Simulation summary

## beta-TeO2 in Pbca, Cl on O's site, site 8c at 0.21 0.08 0.67, in the growth that favours it most
r²SCAN+rVV10 with HSE06 band edges results
E_form at the VBM (q = +1): -0.51 eV
E_form at the VBM (q = 0): 2.27 eV
E_form at the VBM (q = -1): 4.79 eV

## orthorhombic Gd2Ni2In in Cmmm, (110) surface, half a plane of In termination above Ni
r²SCAN results
vacuum work function: 3.78 eV

## trigonal GeSb2Te4, neutral Te vacancy defect, 6c position, (x, y, z) = (0, 0, 0.13), tellurium-rich environment
r²SCAN+rVV10 results
defect formation energy: 1.58 eV

## quartz (SiO2) in P3221, S at the O position neighboring N at the O position
HSE06 results
remark: the host may rearrange around N_O–S_O(+3); N_O–S_O(+3) may not be converged; S_O(+2) may not be converged; the host may rearrange around S_O(+2)
binding energy for N_O^+1 + S_O^+2 → (N_O-S_O)^+3 (positive if bound): 1.73 eV

## Ca2Fe7O11 in C2/m, (110) surface, ending in O (out of FeO2) over Fe, from the bulk band edges
HSE06 results
valence band maximum below the vacuum level: 4.40 eV

## wurtzite-stannite Cu2HgGeS4 in Pmn21, (110) surface, ending in HgS over CuS, from the bulk band edges
HSE06 results
valence band maximum below the vacuum level: 5.51 eV

## Cd4Te3Se in Pmm2, Te on Se's site, in the growth that favours it most
r²SCAN+rVV10 with HSE06 band edges results
formation energy ΔEf with the Fermi level at the center of the bandgap: -0.06 eV

## rhombohedral CrTi3S6 in R-3, (10-10) surface, CrTi3S6 termination above CrTi3S6
r²SCAN results
surface energy per unit area: 0.83 J m⁻²

## tetragonal UCu2Ge2 in I4/mmm, (101) surface, half a plane of U termination above Cu
r²SCAN results
atom-projected moment m of the U atoms closest to the surface: 2.65 Bohr magnetons

## wurtzite-derived MgGeN2, (110) surface, MgN termination above Mg, from the bulk band edges
HSE06 results
CBM depth below vacuum: 1.76 eV

## VS in Cmcm, (010) surface, ending in S over 2 V
r²SCAN results
atom-projected moment m of the V atoms closest to the surface: 2.18 Bohr magnetons

## tetragonal MgBeSn2As4 in I-4, Li at the Be position
r²SCAN+rVV10 with HSE06 band edges results
(-1/0) defect level above the top of the valence band: 0.04 eV
(-1/0) defect level below the bottom of the conduction band: 1.23 eV

## tetragonal ordered Zr0.75Ti0.25O2 in I-42m, antisite Ti on the Zr sublattice, Wyckoff position 4d (0, 0.5, 0.25)
r²SCAN with HSE06 band edges results
remark: further charges may be stable
(+2/+3) defect level above the top of the valence band: 0.82 eV
(+2/+3) defect level below the bottom of the conduction band: 4.31 eV
(0/+2) defect level above the top of the valence band: 0.90 eV
(0/+2) defect level below the bottom of the conduction band: 4.23 eV
(-1/0) defect level above the top of the valence band: 4.25 eV
(-1/0) defect level below the bottom of the conduction band: 0.88 eV

## hexagonal Ti2AlN in P63/mmc, (10-11) surface, half a plane of N termination above Al
r²SCAN results
surface relaxation Δz of the outer N atoms (relative to the slab center, outward positive): -0.18 Å

## monoclinic ordered Hf0.5Zr0.5O2 in Pc, W at the Hf position neighboring Ga at the Hf position, long-range-ordered alloy
PBE0 results
remark: some electrons of Ga_Hf–W_Hf(-4) may be the host's own; some electrons of W_Hf(-3) may be the host's own; a level of Ga_Hf–W_Hf may be missing
binding energy for Ga_Hf^-1 + W_Hf^-3 → (Ga_Hf-W_Hf)^-4 (positive if bound): -0.22 eV

## monoclinic SrSeO3 in P21/c, N at the O position, crystallographic site 4e, x/a = 0.35, y/b = -0.06, z/c = 0.77
r²SCAN+rVV10 with HSE06 band edges results
remark: further charges may be stable
zero-phonon line energy E_ZPL for capture of an electron by the defect with charge 0: 3.85 eV
E_rel (e⁻ capture at q = 0): 1.22 eV
mean phonon energy ħω for electron capture at q = 0: 47 meV
lower limit on the Huang–Rhys factor for electron capture by a center of charge 0: 25.8
classical barrier for electron capture by multiphonon emission at a center of charge 0: 1.42 eV
Eem (radiative e⁻ capture, initial charge 0): 2.63 eV